With r2SCAN+rVV10, we obtain for MgHf$_3$S$_6$ [I4$_1$/amd, #141] a second-highest principal plasma energy divided by the highest of 1, a flat-surface solar absorptance of 71 %, a light transmittance τ$_v$ of a layer of thickness 10 nm under daylight illumination of 87 %, a −ε$_1$/ε$_2$ at 633 nm of 0.00, a spectral reflectance at 633 nm of 10 % and a polarization-dependent reflectance difference (633 nm) of 5 points. Calculations on NdScTe$_6$ [Pm, #6] with r2SCAN+rVV10 yield a second-highest principal plasma energy divided by the highest of 0.44, a flat-surface solar absorptance of 60 %, a light transmittance τ$_v$ of a layer of thickness 10 nm under daylight illumination of 44 %, a −ε$_1$/ε$_2$ at 1064 nm of 0.00, a spectral reflectance at 1064 nm of 46 % and a polarization-dependent reflectance difference (1064 nm) of 31 points. Calculations on ZrTeSe [P3m1, #156] with r2SCAN+D4 (remark: only rough, in a semimetal) yield a second-highest principal plasma energy divided by the highest of 1. With DFT (r2SCAN), we obtain for In9O8 [Fm-3m] a second-highest principal plasma energy divided by the highest of 1, a flat-surface solar absorptance of 70 %, a light transmittance τ$_v$ of a layer of thickness 10 nm under daylight illumination of 65 %, a −ε$_1$/ε$_2$ at 633 nm of 0.00, a spectral reflectance at 633 nm of 21 % and a polarization-dependent reflectance difference (633 nm) of 0 points. With DFT (r2SCAN), we obtain for MnPtAs [F$\bar{4}$3m, #216] a second-highest principal plasma energy divided by the highest of 1, a flat-surface solar absorptance of 52 %, a light transmittance τ$_v$ of a layer of thickness 10 nm under daylight illumination of 35 %, a −ε$_1$/ε$_2$ at 633 nm of 0.00, a spectral reflectance at 633 nm of 35 % and a polarization-dependent reflectance difference (633 nm) of 0 points. Calculations on IrPdPt [P4/nmm] with r2SCAN+rVV10 yield a second-highest principal plasma energy divided by the highest of 1, a flat-surface solar absorptance of 18 %, a light transmittance τ$_v$ of a layer of thickness 10 nm under daylight illumination of 15 %, a −ε$_1$/ε$_2$ at 633 nm of 1.14, a spectral reflectance at 633 nm of 80 % and a polarization-dependent reflectance difference (633 nm) of 1 points. With DFT (r2SCAN), we obtain for Co3RhSi8 [Pm-3m] a second-highest principal plasma energy divided by the highest of 1, a flat-surface solar absorptance of 43 %, a light transmittance τ$_v$ of a layer of thickness 10 nm under daylight illumination of 50 %, a −ε$_1$/ε$_2$ at 633 nm of 0.00, a spectral reflectance at 633 nm of 32 % and a polarization-dependent reflectance difference (633 nm) of 0 points. With DFT (r2SCAN), we obtain for Y5Si2Sb2 [Cmce] a second-highest principal plasma energy divided by the highest of 0.92, a flat-surface solar absorptance of 57 %, a light transmittance τ$_v$ of a layer of thickness 10 nm under daylight illumination of 32 %, a −ε$_1$/ε$_2$ at 532 nm of 0.00, a spectral reflectance at 532 nm of 42 % and a polarization-dependent reflectance difference (532 nm) of 5 points. With DFT (r2SCAN), we obtain for TiCd2Sb [P4/nmm] a second-highest principal plasma energy divided by the highest of 1, a flat-surface solar absorptance of 44 %, a light transmittance τ$_v$ of a layer of thickness 10 nm under daylight illumination of 21 %, a −ε$_1$/ε$_2$ at 555 nm of 0.00, a spectral reflectance at 555 nm of 50 % and a polarization-dependent reflectance difference (555 nm) of 4 points. With DFT (r2SCAN), we obtain for MgCu$_3$ [Pm$\bar{3}$m, #221] a second-highest principal plasma energy divided by the highest of 1, a flat-surface solar absorptance of 19 %, a light transmittance τ$_v$ of a layer of thickness 10 nm under daylight illumination of 52 %, a −ε$_1$/ε$_2$ at 633 nm of 3.61, a spectral reflectance at 633 nm of 87 % and a polarization-dependent reflectance difference (633 nm) of 0 points. Calculations on K$_2$AgAu$_2$ [Cmce, #64] with r2SCAN+rVV10 yield a second-highest principal plasma energy divided by the highest of 0.70, a flat-surface solar absorptance of 48 %, a light transmittance τ$_v$ of a layer of thickness 10 nm under daylight illumination of 59 %, a −ε$_1$/ε$_2$ at 633 nm of 0.66, a spectral reflectance at 633 nm of 44 % and a polarization-dependent reflectance difference (633 nm) of 64 points. Calculations on TiW$_4$ [R$\bar{3}$m, #166] with DFT (r2SCAN) yield a second-highest principal plasma energy divided by the highest of 1, a flat-surface solar absorptance of 37 %, a light transmittance τ$_v$ of a layer of thickness 10 nm under daylight illumination of 18 %, a −ε$_1$/ε$_2$ at 633 nm of 0.06, a spectral reflectance at 633 nm of 59 % and a polarization-dependent reflectance difference (633 nm) of 0 points. Calculations on Cu$_7$Ge$_2$ [P$\bar{6}$2m, #189] with DFT (r2SCAN) yield a second-highest principal plasma energy divided by the highest of 0.98, a flat-surface solar absorptance of 26 %, a light transmittance τ$_v$ of a layer of thickness 10 nm under daylight illumination of 25 %, a −ε$_1$/ε$_2$ at 633 nm of 0.67, a spectral reflectance at 633 nm of 65 % and a polarization-dependent reflectance difference (633 nm) of 21 points. With DFT (r2SCAN), we obtain for AgPdAl2O4 [R-3m] a second-highest principal plasma energy divided by the highest of 1, a flat-surface solar absorptance of 74 %, a light transmittance τ$_v$ of a layer of thickness 200 nm under daylight illumination of 6 %, a −ε$_1$/ε$_2$ at 555 nm of 0.00, a spectral reflectance at 555 nm of 18 % and a polarization-dependent reflectance difference (555 nm) of 1 points. Calculations on ScTa$_3$C$_4$ [Pm$\bar{3}$m, #221] with DFT (r2SCAN) yield a second-highest principal plasma energy divided by the highest of 1, a flat-surface solar absorptance of 44 %, a light transmittance τ$_v$ of a layer of thickness 10 nm under daylight illumination of 48 %, a −ε$_1$/ε$_2$ at 633 nm of 0.00, a spectral reflectance at 633 nm of 32 % and a polarization-dependent reflectance difference (633 nm) of 0 points. With DFT (r2SCAN), we obtain for Th$_6$IrS$_4$ [Cmcm, #63] a second-highest principal plasma energy divided by the highest of 0.76, a flat-surface solar absorptance of 38 %, a light transmittance τ$_v$ of a layer of thickness 10 nm under daylight illumination of 42 %, a −ε$_1$/ε$_2$ at 633 nm of 0.78, a spectral reflectance at 633 nm of 64 % and a polarization-dependent reflectance difference (633 nm) of 8 points.